At the DFT (r2SCAN) level, C on O's site in a stack of amorphous SiO2 between W(110) electrodes with 1.8 more O per nm² (1.2 Å from the electrode's outer plane at interface 1, at a site bonded to 1 Si + 2 W, 8.8×10¹³ per cm²) (remark: one site in one model; not checked against measurements) shows a formation energy E_form at the metal electrode's Fermi level (chemical potentials from graphite and the O2 molecule) of 3.71 eV.

At the rev-vdW-DF2 level, the dissociation of adsorbed CH3Cl into adsorbed CH3 and adsorbed Cl on the Ru/Si-terminated (110) surface of CsCl-type RuSi (remark: not checked against measurements) shows a reaction energy for separately adsorbed reactants and products of -0.51 eV.

At the rev-vdW-DF2//r2SCAN+rVV10 level, the etch step *Zr + *OH + HCl(g) → *Zr-Cl + H2O(g) (HCl turning OH into H2O) on hydroxylated monoclinic ZrO2(001), with 7.5 bridging OH per nm² (simulation cell of 1.07 nm²) (remark: not checked against measurements) shows an energy of adsorption before reaction (negative = favourable) of -0.36 eV, an E_rxn (non-interacting products minus non-interacting reactants) of 0.17 eV, a reaction energy from separated reactants to separated products at the most favorable site found of 0.02 eV and an E(adsorbed products) − E(separated reactants) of -0.84 eV.

At the rev-vdW-DF2//r2SCAN+rVV10 level, the removal of one surface atom as SiH2(g) on Si(111):H (one H atop each top-layer Si atom) at an added H coverage of 1.7 per nm² (surface area of 1.15 nm² per cell) (remark: not checked against measurements; a rebuilt layer, which a real surface needn't reach; an upper bound) shows a lowest-energy removal cost among the sites examined, any ligands taken off the surface of 4.20 eV.

At the HISS level, Cr at the Hf position in monoclinic hafnium oxide (net spin moment: 1 μB for charge +1, 2 μB for charge 0) (remark: the carrier changes its orbital on the way; the host also self-traps holes; such barriers missed their lab check, and real ones can be far lower) shows a hole capture barrier from Marcus theory (initial charge state 0) of 0.05 eV.

According to DFT (r2SCAN), an ordered alloy with Ga on 1 of 6 Al sites in AlN (P63mc) (wurtzite structure, neutral Al5GaN6 cell of symmetry P31m, in tension along [0001], other stresses relaxed) has a relative change in volume ΔV/V_0 under 15% tensile strain of 12.1 %, a relative change in volume ΔV/V_0 under 16.2% tensile strain of 13.5 % and a relative change in volume ΔV/V_0 under 17.5% tensile strain of 15.4 %.

At the r2SCAN+rVV10 level, the reaction Mo(PhEt)2 → C16H19Mo* + H* (by C-H scission, with the H going to the surface's N; Mo(PhEt)2 = bis(ethylbenzene)molybdenum) on clean TiN(100) (A = 1.16 nm² per cell) (remark: this method missed its lab check on barriers; crowded by its periodic images) shows an E_TS − E_IS, with the adsorbed state as initial state (IS) of 1.17 eV.

According to PBE0-D3(BJ)/SMD//B3LYP-D4, the aqueous cleavage of the Si-C bond of Si(OH)3-CH2Cl (a cluster model of a low-k film, as made or after a plasma) by water (+3 explicit H2O, pure H2O, associative) (remark: this method missed its lab check) has a Gibbs free energy barrier at 25 °C (largest rise from the reactants or any preceding minimum) of 165.0 kJ mol⁻¹ and a per-bond log10 TST rate (rate in s⁻¹) in water alone at T = 25 °C of -16.1.

According to DFT (r2SCAN), an O atom (bonded to 1 In and 2 Ga at 1.86 to 2.13 Å) in a-In-Ga-O (cation ratio In:Ga = 1:1) (melt-quench model no. 1, without defects) (remark: such values missed their lab check; a learned potential made the glass) has a ¹⁷O NMR quadrupolar coupling parameter C_Q of 4.72 MHz and an asymmetry parameter η of the electric field gradient tensor of 0.69.

According to transition-state theory on rev-vdW-DF2//r2SCAN+rVV10, the reaction O-H* + AlMe3 → O-AlMe2* + CH4 (AlMe3 = trimethylaluminium) at a full inhibitor layer of (dimethylamino)trimethylsilane (bound by SiMe3(NMe2) + H* → SiC3H9* + C2H7N; 2.7 per nm²), less one molecule per cell, on a-Al2O3 (7.2 OH/nm²) (at a gas pressure of 10 Pa, in a 1.11 nm² simulation cell) (remark: not checked against measurements; one patch of a glass that a learned potential made; the slab has a lower form; with estimated vibrations) has a log10 of net reaction events per site per second at 150 °C, disregarding competing reactions of 4.5, a log10 of net reaction events per site per second at 250 °C, disregarding competing reactions of 4.4 and a log10 of net reaction events per site per second at 350 °C, disregarding competing reactions of 4.4.

According to DFT (r2SCAN), slip by 1/3[-12-10] on the (10-10) plane in ruthenium (P6_3/mmc, hexagonal) (3% out-of-plane compression, with work against the resulting constant stress counted in the energy) has a length of the slip vector, b of 2.704 angstrom.

According to hybrid DFT (HSE06), a Pt(111)/a-ZrO2/Pt(111) stack (at interface 2) (remark: one small model of the interface; run without spin; this method failed its lab check on electron barriers) has a p-type SBH, E_F − E_VBM(oxide) of 1.92 eV.

At the ωB97X-D3(BJ) level, gaseous ClOF⁻ (doublet, anion of: fluorooxochlorine) shows a stockholder (Hirshfeld) charge on Cl of 0.01 e, a stockholder (Hirshfeld) charge on O of -0.34 e, a stockholder (Hirshfeld) charge on F of -0.67 e, a Hirshfeld spin density on Cl of 0.33, a Hirshfeld spin density on O of 0.65 and a Hirshfeld spin density on F of 0.02.

At the DFT (r2SCAN) level, SiGe (space group F-43m) doped with 2.2×10²⁰ cm⁻³ C occupying 0.926% of the Ge sublattice (ordered alloy, neutral dopants in a periodic supercell, undoped r2SCAN lattice parameters, without SOC) (remark: the same calculation in HSE06 missed its lab check) shows a calculated change in E_g with doping (host-like valence edge to host-like conduction edge) of -0.002 eV.

At the r2SCAN + harmonic transition-state theory level, a regular Al-O bond near the interface of Al2O3 on cation-terminated In0.5Ga0.5As(001) (1.3 Å into the amorphous Al2O3 from interface 1, the upper cation-terminated (001) face of In0.5Ga0.5As against Al2O3, total charge 0, reaction: among the atoms of Al-O + H2, a step that breaks Ga-O, O-Al, O-Al and H-H and forms Ga-H, In-O and O-H) (remark: one path at one site in one model; a more direct path may be much lower; the start differs between HSE06 and r2SCAN; only H's modes are counted, with one too many at the saddle; no tunnelling; not checked against measurements) shows a k_f,H/k_f,D at 125 °C of 0.7 and a k_f,H/k_f,D at 400 °C of 0.9.

At the ωB97M-V//ωB97X-D3(BJ) level, gaseous PtBr2(CO)2 (name: dibromodicarbonylplatinum) shows a root-mean-square (RMS) radius of the orbital occupied by the extra electron in the geometry-optimized anion of 2.3 angstrom.